Calculated properties

interphase-boundary diffusion of Mn along coincidence-matched Rh(111)/Al-terminated α-Al<sub>2</sub>O<sub>3</sub>(0001), 3:1 supercell match, relative rotation 30°, with the strain (-2.2% and -2.2%) applied to Al<sub>2</sub>O<sub>3</sub>
functional: RPBE
remark: the same calculation in r2SCAN missed its lab check; an idealized interface; the cell's two interfaces act on each other across the thin layer
E<sub>segr</sub> vs the solute in its ground-state site in bulk Rh (<0 = bound): -0.20 eV